Calculated properties

Q: What does r²SCAN+rVV10 give for a vacuum-separated ZrO2 (100) slab containing 6 cation planes and constructed from the non-centrosymmetric orthorhombic structure (space group Pca2_1) (polar axis [001], F-substituted surfaces, 1 O per 26 Å² on each face exchanged for 2 F apiece) (remark: not checked against measurements)?
A: The mean bond length of F bound to 2 cations (at the surface) is 2.13 Å, the mean Bader charge of F bound to 2 cations (at the surface) is -0.76 e, the mean bond length of O bound to 2 cations (at the surface) is 1.95 Å, the mean Bader charge of O bound to 2 cations (at the surface) is -1.16 e, the mean bond length of O bound to 3 cations (at the surface) is 2.14 Å and the mean Bader charge of O bound to 3 cations (at the surface) is -1.35 e.

Q: What does r²SCAN+rVV10 give for a vacuum-separated HfO2 (010) slab containing 6 cation layers and constructed from the monoclinic structure (space group P21/c) (HF adsorbed on both faces, 1 per 26 Å² on each) (remark: not checked against measurements)?
A: The mean bond length of F bound to 2 cations (at the surface) is 2.10 Å, the mean Bader charge of F bound to 2 cations (at the surface) is -0.74 e, the mean bond length of O bound to 2 cations (at the surface) is 2.00 Å, the mean Bader charge of O bound to 2 cations (at the surface) is -1.24 e, the mean bond length of O bound to 3 cations (at the surface) is 2.13 Å and the mean Bader charge of O bound to 3 cations (at the surface) is -1.31 e.

Task: estimate the r²SCAN+rVV10 result for a vacuum-separated Hf0.5Zr0.5O2 (001) slab containing 8 cation planes and constructed from the non-centrosymmetric orthorhombic structure (space group Pca2_1) (c as the polar axis, Hf and Zr alternating plane by plane, 26 Å² slab cell with 1 × (F replacing O on its negative face plus F⁻ added on its positive face)) (remark: not checked against measurements).
Answer: mean bond length of F bound to 2 cations (at the polarization's negative face) 2.14 Å, mean Bader charge of F bound to 2 cations (at the polarization's negative face) -0.77 e, mean bond length of O bound to 2 cations (at the polarization's negative face) 1.98 Å, mean Bader charge of O bound to 2 cations (at the polarization's negative face) -1.20 e, mean bond length of O bound to 3 cations (at the polarization's negative face) 2.17 Å and mean Bader charge of O bound to 3 cations (at the polarization's negative face) -1.35 e

Q: What does r²SCAN+rVV10 give for a free-standing (100) film of 6 cation layers cut from rutile (P42/mnm) TiO2 (2×2 cell, with 1 × (O replaced by 2 F) on each face per 54 Å² cell) (remark: not checked against measurements)?
A: The mean bond length of F bound to 2 cations (at the face with the lower vacuum level) is 2.00 Å, the mean Bader charge of F bound to 2 cations (at the face with the lower vacuum level) is -0.72 e, the mean bond length of O bound to 2 cations (at the face with the lower vacuum level) is 1.82 Å, the mean Bader charge of O bound to 2 cations (at the face with the lower vacuum level) is -1.05 e, the mean bond length of O bound to 3 cations (at the face with the lower vacuum level) is 2.04 Å and the mean Bader charge of O bound to 3 cations (at the face with the lower vacuum level) is -1.25 e.

Task: estimate the r²SCAN+rVV10 result for an unsupported MgO(110) film (NaCl structure, Fm-3m, 10 cation layers) (double-sided adsorption, 2 HF per side per (2×2) cell of 50 Å²) (remark: not checked against measurements).
Answer: mean bond length of F bound to 2 cations (at the surface) 1.91 Å, mean Bader charge of F bound to 2 cations (at the surface) -0.87 e, mean bond length of O bound to 4 cations (at the surface) 1.96 Å, mean Bader charge of O bound to 4 cations (at the surface) -1.62 e, mean bond length of OH bound to 4 cations (at the surface) 2.17 Å and mean Bader charge of OH bound to 4 cations (at the surface) -0.86 e